Calculated properties

| Compound | Case | Theory | Remark | Result |
|---|---|---|---|---|
| ruthenium deposition on Ru(0001) by thermal ALD cycles of a Ru(butadiene)(PhEt) dose, exposure to HI and a final H2 step | doses: 10 Pa for 2 s then 100 Pa for 10 s then 100 Pa for 10 s, with 5 s purges, PhEt: ethylbenzene | a mean-field microkinetic model on RPBE//rev-vdW-DF2 (worse than guessing on published processes) | this model missed its lab check; the precursor already loosens a ligand as it lands; the model has no sink for the precursor's carbon, so any that stays limits growth; no growth of Ru, with solid C favoured; that may be false, as this functional puts deposition too far uphill | net number of Ru atoms deposited per unit area per cycle at 100 °C 0.00 atoms/nm²; net number of Ru atoms deposited per unit area per cycle at 200 °C 0.023 atoms/nm² |
| thermal ALD of RuSi on Ru/Si-terminated CsCl-type RuSi(110) from RuCp2, then SiH4 | doses: 10 Pa for 2 s then 100 Pa for 10 s, with 5 s purges | a mean-field microkinetic model on rev-vdW-DF2 (worse than guessing on published processes) | this model missed its lab check; growth from the precursor alone may be false; the model has no sink for the precursor's carbon, so any that stays limits growth; no growth of RuSi, with solid C favoured; that may be false, as this functional puts deposition too far uphill | net number of Ru atoms deposited per unit area per cycle at 400 °C 0.080 atoms/nm²; net number of Si atoms deposited per unit area per cycle at 400 °C 0.12 atoms/nm² |